Calculations on Ti4Sb3 [I-43d] with DFT (r2SCAN) yield an Im ε$_{inter}$ at ħω = 3 eV of 13 and an Im ε$_{inter}$ at ħω = 5 eV of 9.2.